DFT results

a (403̄)-oriented monoclinic O₁₃Ti₁₀ surface (space group C2/m) was studied in r2SCAN, where its WF equals 2.5 eV.